Calculated properties

According to ωB97X-D3(BJ), the transition state of the gas-phase reaction Hf(MeCp)2(CH3)2 + cyclo[CH2SiH2CH2SiH2] → Hf(CH2SiH2CH2SiH2(cyclo[CHCHCHCHC(CH3)]))(MeCp)(CH3)2 (singlet path; second reactant: a molecular model of a carbosilane ring of two Si; surface modeled: a low-k organosilicate) (remark: another of the model's groups binds in the highest saddle, which may lie too low) has a bond-breaking Hf···C distance of 2.60 Å, a bond order (Mayer) of the Hf–C bond undergoing cleavage of 0.66, a bond-breaking Si···C distance of 2.01 Å, a bond order (Mayer) of the Si–C bond undergoing cleavage of 0.77, an interatomic distance R(Hf-C) of the incipient bond of 2.49 Å and a Hf–C Mayer bond order (forming bond) of 0.47.
At the ωB97X-D3(BJ) level, the product complex of the gas-phase reaction Hf(CH3)2Cp2 + HOSiH2OSiH2OH → Hf(OSiH2OSiH2OH)(CH3)2Cp + CpH (singlet; path: direct proton transfer from the second OH; second reactant: a molecular model of a pair of neighbouring silanols; surface modeled: silica) shows a Hf-C internuclear distance for the bond broken in going from reactants to products of 3.98 Å, a Mayer bond order of the reaction's scissile Hf–C bond of 0.00, a H-O distance (shorter bond that the reaction breaks) of 3.00 Å, a H-O Mayer bond order (shorter bond that the reaction breaks) of 0.00, a H-O distance (longer bond that the reaction breaks) of 3.42 Å and a H-O Mayer bond order (longer bond that the reaction breaks) of 0.00.
At the ωB97X-D3(BJ) level, the transition state of the gas-phase reaction Hf(CH3O)(MeCp)2(CH3) + Si(NH2)4 → Hf(CH3O)(MeCp)(CH3)(NH2) + Si(NH2)3(cyclo[C(CH3)CHCHCHCH]) (singlet path; second reactant: a molecular model of an amino group; surface modeled: silicon nitride) (remark: another of the model's groups binds in the highest saddle, which may lie too low) shows a bond-breaking Hf···C distance of 3.09 Å, a bond order (Mayer) of the Hf–C bond undergoing cleavage of 0.21, a bond-breaking Si···N distance of 1.80 Å, a bond order (Mayer) of the Si–N bond undergoing cleavage of 0.94, an interatomic distance R(Hf-N) of the incipient bond of 2.32 Å and a Hf–N Mayer bond order (forming bond) of 0.55.
According to ωB97X-D3(BJ), the transition state of the gas-phase reaction HfCpCl3 + Si(OH)(OSiH3)3 → Hf(OH)Cl3 + Si(OSiH3)3(cyclo[CHCHCHCHCH]) (singlet path; second reactant: a molecular model of a lone silanol; surface modeled: silica) (remark: another of the model's groups binds in the highest saddle, which may lie too low) has a bond-breaking Hf···C distance of 2.53 Å, a bond order (Mayer) of the Hf–C bond undergoing cleavage of 0.66, a bond-breaking Si···O distance of 1.74 Å, a bond order (Mayer) of the Si–O bond undergoing cleavage of 0.95, an interatomic distance R(Hf-O) of the incipient bond of 2.18 Å and a Hf–O Mayer bond order (forming bond) of 0.52.
According to ωB97X-D3(BJ), the gas-phase protolysis Hf(N(CH3)2)3Cp + HCOOH → Hf(N(CH3)2)3(HCOO) + CpH has an internuclear separation of the reacting Hf–C bond in the first reactant of 2.51 Å, a MBO of the reacting Hf–C bond in reactant 1 of 1.60, a Hirshfeld charge of Hf in the first reactant of 0.63 e, a length of the hydrogen–oxygen bond that reacts in the second reactant of 0.97 Å and a MBO(H–O) for the reacting bond in the second reactant of 0.95.